compound & space group & system & theory & remark & result \\
\hline
indium gallium zinc oxide (InGaZnO$_4$) & #10 & interstitial nitrogen (N$_\text{i}$), ordered cation arrangement, net magnetization 0 μB (q = +3), 1 μB (q = +2) & HSE06 & an unsure charge correction; such energies were too low in their lab check & vertical emission energy if radiative (electron capture at charge +3) 0.58 eV; vertical photoionization energy (hole release from charge +3) 2.44 eV \\
reaction CH$_3$CHCH(a) → CH$_2$CHCH(a) + H(a) on PtSi(011), Si termination, b < a < c axis convention & - & - & harmonic transition-state theory on r²SCAN+rVV10//rev-vdW-DF2 & the same calculation in rev-vdW-DF2 missed its lab check on barriers & log10 of the forward rate constant in s⁻¹ (200 °C) 4.7; log10 of the forward rate constant in s⁻¹ (300 °C) 5.9; log10 of the forward rate constant in s⁻¹ (400 °C) 6.8; log10 of the backward rate constant in s⁻¹ (300 °C, per site at unit coverages) -1.4 \\
CH3CHNHCH3 adsorbed on Ru(0001) & - & - & rev-vdW-DF2 & - & shortest bond from adsorbate C to surface Ru 2.17 Å; shortest bond from adsorbate H to surface Ru 1.98 Å; shortest bond from adsorbate N to surface Ru 2.17 Å; C-C bond length within the adsorbate 1.53 Å; C-H bond length within the adsorbate 1.16 Å; longest C-N bond length within the adsorbate 1.49 Å \\
α-cristobalite SiO$_2$(101) with 4.9 Q³ silanols/nm² & - & Zr atom (in C9H17N2Zr; bonded to 2 N and 5 C, and to O of the surface) of the adsorbed product of the step O-H* + ZrCp(NMe2)3 → O-Zr(C5H5)(NMe2)2* + HNMe2, 0.61 nm⁻² coverage & PBEsol ΔSCF on r²SCAN+rVV10 geometries & its lab check passed, but had no case like this; its calibration, in a metal, may not carry over; the product may have lower forms; less sure for a transition metal in a compound & core-level Zr 3d5/2 binding energy (from the vacuum level of the adsorbate-free surface, calibrated to one measured line) 186.12 eV \\
clean (110) surface of molybdenum & - & surface Mo atom (bonded to 10 Mo, and to Mo of the adsorbate; level with the adsorbate-free surface's top heavy atom) beside reacted Mo(NtBu)2(NMe2)2 (split into C10H24MoN3 (on Mo) and C2H6N (on Mo)), 0.65 nm⁻² coverage & r²SCAN+rVV10 & other products may be lower & shortest bond length Mo-Mo 2.66 Å; longest bond length Mo-Mo 3.26 Å; bond length Mo-Mo (to the adsorbate) 2.51 Å \\
amorphous In-Ga-Zn oxide (In:Ga:Zn = 1:4:1) & - & H atom (of a hydroxyl; nearest O at 0.993 and 1.68 Å; its O has Ga at 1.96 Å (which has 5 O), In at 2.26 Å (6 O)) at interstitial H (charge -1; as a hydroxyl; nearest metals Ga at 2.6 Å, In at 2.7 Å, In at 2.8 Å, In at 2.9 Å and Zn at 2.9 Å) & LAK on r²SCAN geometries & such values missed their lab check, which had only other elements; a learned potential made the glass; metals trap two of the electrons, and in HSE06 such forms are almost never as stable as charge +1; includes a lasting rearrangement of the glass & quadrupole coupling C_Q of ²H 0.203 MHz; field-gradient asymmetry η 0.04 \\
gas-phase reaction NbI2 → NbI + I & - & - & a collision-limit estimate on ωB97M(2)//PBE0-D3(BJ) & not checked against measurements & log10 of an upper bound on the high-pressure rate constant in s⁻¹ (200 °C) -23.6; log10 of an upper bound on the high-pressure rate constant in s⁻¹ (300 °C) -16.7; log10 of an upper bound on the high-pressure rate constant in s⁻¹ (400 °C) -11.9 \\
amorphous ternary oxide containing gallium and zinc in a mole ratio of 1 to 5 & - & O atom (bonded to 1 Ga and 3 Zn; to 1 Ga and 2 Zn without the defect; 2.72 Å from the defect) at an O vacancy holding one H (charge -1; as H on metal; the missing O was bonded to 1 Ga and 2 Zn; nearest metals Zn at 1.8 Å, Zn at 2.1 Å, Zn at 2.7 Å, Zn at 2.7 Å and Ga at 2.9 Å) & LAK on r²SCAN geometries & such values missed their lab check; a learned potential made the glass; metals trap two of the electrons, and in HSE06 such forms are almost never as stable as charge +1 & quadrupole coupling C_Q of ¹⁷O 2.44 MHz \\
dissociative electron attachment to gas-phase ReH$_3$ yielding ReH$_2$⁻ + H & - & - & B2GP-PLYP-D3(BJ)//ωB97X-D3(BJ) & not checked against measurements; a ground state's spin is unsure & thermochemical threshold energy at 0 K 1.18 eV \\
the aqueous cleavage of the Si-O bond of SiF3-OSiH3 (a cluster model of SiO2) by water (helped by NH3) & - & 3 further explicit waters, etchant at 1 mol/L, associative path & ωB97M-V/SMD//B3LYP-D4 & this method missed its lab check; the change with temperature is unreliable & Gibbs energy barrier at 80 °C (largest rise from the reactants or any minimum reached first) 62.3 kJ/mol; log10 of the Eyring rate per bond in s⁻¹ (80 °C, 1 mol/L of etchant) 3.7 \\
Pt(111)/a-HfO$_2$/Pt(111) stack & - & interface (1) & HSE06 & one small model of the interface; run without spin; this method failed its lab check & electron barrier from the Fermi level to the oxide's CBM 3.23 eV \\
gaseous HfF4(NMe3) & - & name: tetrafluoro(trimethylamine)hafnium & r²SCAN-D4//ωB97X-D3(BJ) & not checked against measurements & vertical ionization energy 10.32 eV; adiabatic ionization energy (the cation is in loosely held pieces) 8.46 eV \\
wurtzite ZnO with Li on 8.33% of the cation sites and Al on 8.33% of the cation sites & - & stress-free, one quasi-random Zn40Li4Al4O48 cell & HSE06 & not checked against measurements & lattice constant a 3.228 Å; lattice constant c 5.174 Å \\
N vacancy close to the SiO$_2$/GaN interface for the two polar orientations of GaN & - & 1.3 Å into GaN from interface 1, Ga-polarity (0001) face of GaN touching SiO$_2$, 4 bonds to Ga & HSE06 & one site in one model; the defect moves or rebonds away from this site; includes a wider rearrangement of the stack; this method missed its lab check; includes rebonding & vertical level above valence band of GaN (charge 0 to +1) 1.23 eV; relaxation energy after the vertical transition (charge 0 to +1) 1.56 eV; mass-weighted displacement ΔQ between the charge states (+1/0) 13.8 amu^½ Å \\
an extra Cu atom in amorphous SiBCN with 8% H & - & charge +1, mean over cells' lowest sites & r2SCAN & this method missed its lab check; the glass is a bond-switching model; the guest binds to a flaw of the glass in some cells & distance from Cu to its nearest atom 1.94 Å \\
the gas-phase dissociation InHMe2⁻ → InMe2 + H⁻ & - & - & ωB97M-V//ωB97X-D3(BJ) & not checked against measurements & dissociation energy at 0 K 2.56 eV \\
zinc-blende GaAs & F-43m & interstitial Ti & DD-RSH-CAM & a lower state may be missing; a further charge may be stable; this method missed its lab check & highest stable charge 2 e; lowest stable charge 0.00 e \\
hydrolytic cleavage of the tin–oxygen bond of the SnO$_2$ model compound Sn(OH)$_3$-OSn(OH)$_3$ by H$_3$O⁺ in aqueous acid & - & no further explicit waters, etchant at 1 mol/L, hydrolysis & ωB97M-V/C-PCM//B3LYP-D4 & this method missed its lab check; the metal has fewer neighbors than in many solids, so may react far more easily than its film; the metal may hold too few waters; with so few waters the separated reactants lie too high, so the etchant seems too reactive; ωB97M-V's barriers on metals are below measured ones; forms with a further bridge, which can be much lower, were left out & Gibbs energy barrier at 25 °C (largest rise from the reactants or any minimum reached first) 68.9 kJ/mol; log10 of the Eyring rate per bond in s⁻¹ (25 °C, 1 mol/L of etchant) 0.7 \\
gas-phase reaction InH2(OiPr) → InH2(OH) + propene & - & - & transition-state theory on CCSD(T)//PBE0-D3(BJ) & not checked against measurements & log10 of the high-pressure rate constant in s⁻¹ (200 °C) -14.7; log10 of the high-pressure rate constant in s⁻¹ (300 °C) -9.7; log10 of the high-pressure rate constant in s⁻¹ (400 °C) -6.2 \\
N dangling bond (backed by two Si and one Ga) with added H near the interface of Si3N4 on the polar faces of GaN & - & 1.4 Å into amorphous Si$_3$N$_4$ from interface 1 (Ga face, (0001), of GaN) & HSE06 & one site in one model; a lower structure may be missing; not checked against measurements & passivation reaction energy (negative if exothermic) exchanging atoms with H2 molecules (Fermi level at mid-gap of GaN) -1.69 eV \\
β-Si$_3$N$_4$(0001) with 6.0 × 10¹⁴ OH/cm² and 6.0 × 10¹⁴ NH/cm² & - & etch step (*N)2(*NH)SiF + HF(g) + HF(g) → (*N)(*NH)SiF2 + *NH + HF(g) (HF breaking the Si-N back bond (to *N), with a second HF as the proton's relay), 1.50 nm² slab model & RPBE//r²SCAN+rVV10 & not checked against measurements; the surface is metastable, as it has a lower form & co-adsorption energy of both molecules before reaction (negative if bound) -0.19 eV; reaction energy (from the separated reactants to the separated products) 0.72 eV; reaction energy (from the separated reactants to the separated products, at the best site found) 0.12 eV; reaction energy (from the separated reactants to the adsorbed products, before desorption) 0.68 eV \\
o-hafnium(IV) oxide & #29 & carbon substituting for oxygen (C$_\text{O}$), charge +3, spin 1/2, on the O site with 4 Hf at a mean 2.18 Å, about C1 symmetry, nucleus: Hf with 7 O at 2.02 to 2.28 Å, 3.21 Å from the atom with the most spin & r²SCAN on HSE06 geometries & the electron may be partly the host's own; the isotropic part lacks core polarization & isotropic ¹⁷⁷Hf hyperfine coupling a 30.8 MHz; axial ¹⁷⁷Hf hyperfine coupling b (A∥ = a + 2b) 1.79 MHz \\
B31 nickel monosilicide & - & interstitial nitrogen (N$_\text{i}$), lowest-energy state along the hop path & r2SCAN & a rival form or path lies close; not checked against measurements & relaxation volume 8.7 Å³ \\
gas-phase dissociative ionization e⁻ + Ru(CO)3(NMe3) → Ru(CO)3 + NMe3⁺ + 2 e⁻ & - & - & PBE0-D3(BJ)//ωB97X-D3(BJ) & not checked against measurements & thermochemical threshold energy at 0 K 9.13 eV \\